At the HSE06+D3 level, AlAsSSi (P3m1) shows a computed smallest direct gap of 2.866 eV, a hole eff. mass (directional harmonic avg.) of 0.542 m0 and a 50th-percentile optical transition energy of 5.870 eV. According to hybrid DFT (HSE06), Ca3O14Sc3Si2Ta (P321) has a computed smallest direct gap of 6.309 eV. According to DD-r2SCANH, Ba2Na2O2S4U (P-1) (ε_[001] = +2.4%, uniaxial) has a computed smallest direct gap of 3.344 eV. At the DD-RSH-CAM level, RbBrF2 (R-3m) shows a computed smallest direct gap of 7.905 eV. According to r2SCANh, ordered Cd0.75Hg0.25Te (Amm2) has a computed smallest direct gap of 1.067 eV. Experimentally, Cd0.75Hg0.25Te (alloy, F-43m) has an optical gap of 1.15 eV (film, electrodeposited as x = 0.72, annealed at 300 C with Hg loss, optical absorption). At the hybrid DFT (HSE06) level, Pb2GeS3 (Amm2) (on the lattice of Pb2SnS3) shows a computed smallest direct gap of 1.682 eV. At the hybrid DFT (HSE06) level, calcium pyrotantalate (P2_1) shows a computed smallest direct gap of 4.948 eV. According to evGW0@r2SCAN, scheelite-type BaWO4 (I41/a) (-3.6% uniaxial strain along [001], other dimensions held) has a computed smallest direct gap of 7.526 eV. At the r2SCAN+D3(BJ)-ATM level, C2Cl16Si6 (P-1) (under an applied pressure of 1.5 GPa) shows a computed smallest direct gap of 4.989 eV. At the rVV10 level, C2H4N2NiS4 (P21/c) shows a computed smallest direct gap of 1.209 eV. At the DSH level, Al2BaO6Zr (P4/mmm) shows a computed smallest direct gap of 4.270 eV. According to DFT (r2SCAN), C10H10Br4 (P21/c) (at 6 GPa) has a computed smallest direct gap of 2.878 eV. At the HSE06+D3 level, C18H4F4N4Te4 (P-1) shows a computed smallest direct gap of 1.852 eV and a hole eff. mass (directional harmonic avg.) of 1.864 m0. At the hybrid DFT (HSE06) level, zinc aluminate (P-42m) (fixed CdAl2O4 cell) shows a computed smallest direct gap of 4.233 eV. At the DFT (LDA) level, AsGeSe (Pnna) (+4.5% [100] uniaxial strain, lateral dimensions fixed) shows a computed smallest direct gap of 1.276 eV. At the HSE06+D3 level, Cl2O2Se (Fdd2) (under an applied pressure of 8 GPa) shows a computed smallest direct gap of 4.232 eV.